We ran r2SCAN on GaHfF7 (space group C2/m) and found that its calculated electronic band gap is 6.95 eV.

We ran r2SCAN on LiPd2Al (space group Fm-3m) and found that its α_sol (flat surface) is 26 %, its plasmonic quality factor −ε_1/ε_2 at 633 nm is 1.04, its reflectivity R(λ = 633 nm) is 67 %, its daylight transmittance at a film thickness of 10 nm is 41 %, its polarization contrast in reflectance at 633 nm is 0 points and its ω_p,mid/ω_p,max (principal values) is 1.

When W2MoTe2Se4 (space group Amm2) is calculated with r2SCAN+D4, averaged at 300 K, the mean hole effective mass m_h* is 1.15 m₀.

We ran r2SCAN+rVV10 on tetragonal BiThTe (space group I4/mmm) and found that its atomic volume is 31.0 Å³/atom.

We ran r2SCAN+rVV10 on tetragonal ordered SnSe0.5S0.5 (space group P4/mmm) and found that its calculated electronic band gap is 0.00 eV.

When tetragonal ordered Hg0.25Zn0.75Te (space group I-42m) (temperature: 300, bands: hse06, carriers: electrons, doping: 19) is calculated with strained cells' stresses (r2SCAN+rVV10), the P-wave modulus (AMSET input) is 79 GPa.

We ran r2SCAN on trigonal LuYCu2S4 (space group P3m1) and found that its high-frequency dielectric constant is 7.68, its lowest optic-mode frequency ω_opt,min is 39 cm⁻¹, its maximum zone-center phonon frequency with LO-TO splitting is 369 cm⁻¹ and its in-phase vibration frequency of Cu and its periodic replicas is 116 cm⁻¹.

When MgHfBi (space group I4/mmm) is calculated with r2SCAN, the majority-minus-minority spin polarisation of the current is 0.0 %, the smallest principal plasma frequency is 0.56 eV, the highest Drude plasma frequency along any direction is 4.63 eV, the resistivity–MFP product is 23.4 10⁻¹⁶ Ω m², the product of bulk resistivity and mean free path along the most favourable axis is 15.7 10⁻¹⁶ Ω m² and the worst-axis ρλ product is 910.1 10⁻¹⁶ Ω m².